At the r²SCAN level, TiIr(0 0 1) surface (space group Cmcm, No. 63) shows a work function of 4.51 eV.

At the r²SCAN level, a (1 0 0)-oriented surface of CrNbO₄ (chromium niobate) (space group I4₁md, No. 109) shows a surface energy of 0.94 J/m2.

At the r²SCAN level, WPt8Cu (space group I4/mmm) shows a density of 20.07 g/cm³, an energy above competing phases of 54 meV/atom, a cohesive energy of 5.90 eV/atom and a states at Fermi level of 0.93 per eV per atom.

According to r²SCAN, TaW (space group Fd-3m) has a shear modulus of 75 GPa and a Young's modulus of 206 GPa.

According to HSE, Li2SiO3 (space group Cmc21) has a net magnetic moment of 0.00 μB/atom.

According to r2SCAN+rVV10, Cs₆CdCl₈ (space group Fm3̄m, No. 225) has a net magnetic moment of 0.00 μB/atom.

At the r2SCAN+rVV10 level, Cd₅Al₄S₁₁ (space group C2, No. 5) shows a net magnetic moment of 0.00 μB/atom.

According to r²SCAN, ordered W₀.₅Mo₀.₅B(1 0 5) surface (space group I4₁md, No. 109) has a surface energy of 3.03 J/m2.

According to r²SCAN, Ba₄GeO(1 0 1) surface (space group Cmcm, No. 63) has a work function of 2.13 eV.

At the r2SCAN+rVV10 level, Cs₂RbBi₂Ta₃O₁₂ (space group C2/m, No. 12) shows a mean surface energy of the equilibrium shape of 0.22 J/m², a share of the equilibrium shape on its main form of face of 72 %, a flatness of the equilibrium shape of 5.51, an elongation of the equilibrium shape of 1.06, a sphericity of the equilibrium shape of 0.57 and a formation energy of a 5 nm particle of -2.382 eV per atom.

According to r2SCAN+rVV10, Ba₂As(0001) surface (space group P3̄m1, No. 164) has a work function of 2.83 eV.

According to r²SCAN, Zr₂Be₂Cl(0001) surface (space group P6₃/mmc, No. 194) (alternate slab termination) has a surface energy of 0.69 J/m2.

According to the study of adsorption in HSE06 (starting from r2SCAN+rVV10's structures), Rh₂SnTe(1 0 1) surface (space group Pmn2₁, No. 31) has an adsorption energy of H by HSE06 of -0.41 eV.

At the HSE level, Mg₂₃RuMo₈O₄₈ (space group R3, No. 146) shows a volume of 10.4 Å³/atom.

At the r2SCAN+rVV10 level, Rb₃Hf₂I₇ (space group C2/c, No. 15) shows a shear modulus of 9 GPa and a Young's modulus of 23 GPa.

At the HSE level, Ca₇Ag₂₄ZnF₄₈ (space group Cmm2, No. 35) shows a calculated band gap of 1.35 eV.

At the r²SCAN level, KCr6Te8 (space group P-3) shows a volume of 26.7 Å³/atom.

At the r²SCAN level, MgSn₃O₇(0 1 0) surface (space group P1̄, No. 2) shows a surface energy of 1.23 J/m2.

At the r2SCAN+rVV10 level, La4Ir2Te (space group R-3m) shows a shear modulus of 22 GPa and a Young's modulus of 55 GPa.

At the r²SCAN level, Zr₂Mn₃Si (space group P6₃/mmc, No. 194) shows a volume of 16.2 Å³/atom.

According to r²SCAN, Li₇CuHf₄O₁₂ (space group P2, No. 3) has a density of 7.00 g/cm³, an energy above competing phases of 46 meV/atom and a cohesive energy of 5.96 eV/atom.

At the r2SCAN+rVV10 level, Hf₃W₅Se₁₀Cl₆F₆(1 4 0) surface (space group Amm2, No. 38) (remark: perhaps lowered by a distortion) shows a surface energy of 1.04 J/m2.

At the r²SCAN level, ZrZnGa₂₂As₂₄ (space group Imm2, No. 44) shows a formation energy of -0.45 eV/atom.

At the r2SCAN+rVV10 level, TaVO₂F₆ (space group Amm2, No. 38) shows a volume of 12.3 Å³/atom.